DFT results

formula, symmetry, theory, unscreened plasma energy of free electrons [eV], least unscreened plasma energy over polarisations [eV], lowest plasmon [eV], plasmonic quality −ε1/ε2 at 633 nm, sunlight absorbed by an opaque piece [%], daylight through a 10 nm film [%]
SrCaAuAl, "Amm2, orthorhombic", DFT-r2SCAN, 4.33, 2.63, 9.22, 0.96, 35, 49